CaMoO3 (space group C2/c) by r2SCAN+U => electron density of states mass 5.6 m_e, effective density of conduction states at 300 K 3.3e+20 per cm³, distance to the next conduction band of its spin 0.01 eV, hole mass 6.2 m_e, hole density of states mass 10 m_e, effective density of valence states at 300 K 8e+20 per cm³
Ba3ScMo2O9 (space group Cm) by r2SCAN+U => electron density of states mass 5.3 m_e, effective density of conduction states at 300 K 3.1e+20 per cm³, distance to the next conduction band of its spin 0.02 eV, hole mass 1.8 m_e, hole density of states mass 3.5 m_e, effective density of valence states at 300 K 1.7e+20 per cm³
CuFeBr3Cl (space group P1) by r2SCAN+U+rVV10 => electron density of states mass 12 m_e, effective density of conduction states at 300 K 1.1e+21 per cm³, distance to the next conduction band of its spin 0.02 eV, hole mass 6.5 m_e, hole density of states mass 8.2 m_e, effective density of valence states at 300 K 5.9e+20 per cm³
BaHgGa2Cl8 (space group R-3) by r2SCAN+rVV10 => electron density of states mass 1.0 m_e, effective density of conduction states at 300 K 2.5e+19 per cm³, distance to the next conduction band 0.37 eV, hole mass 9.3 m_e, hole density of states mass 15 m_e, effective density of valence states at 300 K 1.5e+21 per cm³
C13H11BrO2 (space group P21) by r2SCAN+rVV10 => electron density of states mass 7.9 m_e, effective density of conduction states at 300 K 5.6e+20 per cm³, distance to the next conduction band 0.00 eV, hole mass 7.9 m_e, hole density of states mass 5.6 m_e, effective density of valence states at 300 K 3.4e+20 per cm³
RbCdNiCl6 (space group C2) by r2SCAN+U+rVV10 => electron density of states mass 12 m_e, effective density of conduction states at 300 K 1e+21 per cm³, distance to the next conduction band of its spin 1.77 eV, hole mass 16 m_e, hole density of states mass 15 m_e, effective density of valence states at 300 K 1.4e+21 per cm³
C15H10Br4N2 (space group P-1) by r2SCAN+rVV10 => electron density of states mass 11 m_e, effective density of conduction states at 300 K 8.9e+20 per cm³, distance to the next conduction band 0.00 eV, hole mass 3.7 m_e, hole density of states mass 5.0 m_e, effective density of valence states at 300 K 2.8e+20 per cm³
Cs3ReH8 (space group I-42m) by r2SCAN => electron density of states mass 3.4 m_e, effective density of conduction states at 300 K 1.5e+20 per cm³, distance to the next conduction band 0.06 eV, hole mass 10 m_e, hole density of states mass 7.8 m_e, effective density of valence states at 300 K 5.5e+20 per cm³
FeGa2F9 (space group P-3m1) by r2SCAN+U => electron density of states mass 29 m_e, effective density of conduction states at 300 K 4e+21 per cm³, distance to the next conduction band of its spin 0.00 eV, hole mass 1.7 m_e, hole density of states mass 3.4 m_e, effective density of valence states at 300 K 1.6e+20 per cm³
TlNdMgCl6 (space group P-31c) by r2SCAN+rVV10 => electron density of states mass 2.1 m_e, effective density of conduction states at 300 K 7.4e+19 per cm³, distance to the next conduction band 0.00 eV, hole mass 0.97 m_e, hole density of states mass 0.92 m_e, effective density of valence states at 300 K 2.2e+19 per cm³
Li2CuMgF6 (space group P1) by r2SCAN => electron density of states mass 20 m_e, effective density of conduction states at 300 K 2.2e+21 per cm³, distance to the next conduction band of its spin 3.81 eV, distance to the conduction bottom of the other spin 3.82 eV, hole density of states mass 21 m_e, effective density of valence states at 300 K 2.4e+21 per cm³
RbAg2PSe4 (space group I-42m) by r2SCAN+rVV10 => electron density of states mass 0.19 m_e, effective density of conduction states at 300 K 2.1e+18 per cm³, distance to the next conduction band 2.13 eV, hole mass 0.50 m_e, hole density of states mass 0.49 m_e, effective density of valence states at 300 K 8.5e+18 per cm³
Ba3LaScS6 (space group R-3c) by r2SCAN+rVV10 => electron density of states mass 5.7 m_e, effective density of conduction states at 300 K 3.4e+20 per cm³, distance to the next conduction band 0.27 eV, hole mass 2.8 m_e, hole density of states mass 4.1 m_e, effective density of valence states at 300 K 2.1e+20 per cm³
Na3PaNb2N6 (space group C2/m) by r2SCAN => electron density of states mass 1.5 m_e, effective density of conduction states at 300 K 4.7e+19 per cm³, distance to the next conduction band 0.14 eV, hole mass 1.4 m_e, hole density of states mass 2.4 m_e, effective density of valence states at 300 K 9.2e+19 per cm³
vaterite CaCO3 (space group C2/c) by r2SCAN => electron density of states mass 3.7 m_e, effective density of conduction states at 300 K 1.8e+20 per cm³, distance to the next conduction band 0.00 eV, hole mass 14 m_e, hole density of states mass 16 m_e, effective density of valence states at 300 K 1.5e+21 per cm³
CsBa2ReO6 (space group R-3) by r2SCAN => electron density of states mass 2.8 m_e, effective density of conduction states at 300 K 1.2e+20 per cm³, distance to the next conduction band 0.24 eV, hole mass 3.0 m_e, hole density of states mass 6.3 m_e, effective density of valence states at 300 K 4e+20 per cm³
SrYAgTeSe2 (space group Cmcm) by r2SCAN+rVV10 => electron density of states mass 1.1 m_e, effective density of conduction states at 300 K 3e+19 per cm³, distance to the next conduction band 0.11 eV, hole mass 0.55 m_e, hole density of states mass 1.2 m_e, effective density of valence states at 300 K 3.3e+19 per cm³
Na3LiSn2O6 (space group C2/m) by r2SCAN => electron density of states mass 0.37 m_e, effective density of conduction states at 300 K 5.6e+18 per cm³, distance to the next conduction band 3.57 eV, hole mass 6.4 m_e, hole density of states mass 14 m_e, effective density of valence states at 300 K 1.3e+21 per cm³
K2PbBr4 (space group Cmmm) by r2SCAN+rVV10 => electron density of states mass 2.5 m_e, effective density of conduction states at 300 K 9.9e+19 per cm³, distance to the next conduction band 0.92 eV, hole mass 3.4 m_e, hole density of states mass 5.6 m_e, effective density of valence states at 300 K 3.3e+20 per cm³
Ra3PoSe2 (space group P-3m1) by r2SCAN+rVV10 => electron density of states mass 1.0 m_e, effective density of conduction states at 300 K 2.6e+19 per cm³, distance to the next conduction band 1.22 eV, hole mass 1.4 m_e, hole density of states mass 2.3 m_e, effective density of valence states at 300 K 8.9e+19 per cm³
YClF2 (space group Cmcm) by r2SCAN => electron density of states mass 1.1 m_e, effective density of conduction states at 300 K 2.7e+19 per cm³, distance to the next conduction band 0.47 eV, hole mass 2.3 m_e, hole density of states mass 8.2 m_e, effective density of valence states at 300 K 5.9e+20 per cm³
CaFeAs2O7 (space group P21/c) by r2SCAN+U => electron density of states mass 0.48 m_e, effective density of conduction states at 300 K 8.3e+18 per cm³, distance to the next conduction band of its spin 0.81 eV, hole density of states mass 27 m_e, effective density of valence states at 300 K 3.6e+21 per cm³, distance to the next valence band of its spin 0.00 eV
K2PtO2 (space group Immm) by r2SCAN => electron density of states mass 11 m_e, effective density of conduction states at 300 K 9.6e+20 per cm³, distance to the next conduction band 1.46 eV, hole mass 2.1 m_e, hole density of states mass 6.9 m_e, effective density of valence states at 300 K 4.5e+20 per cm³
Cs2Rb5O2Cl3 (space group I4/mmm) by r2SCAN+rVV10 => electron density of states mass 0.44 m_e, effective density of conduction states at 300 K 7.2e+18 per cm³, distance to the next conduction band 0.64 eV, hole mass 1.5 m_e, hole density of states mass 5.0 m_e, effective density of valence states at 300 K 2.8e+20 per cm³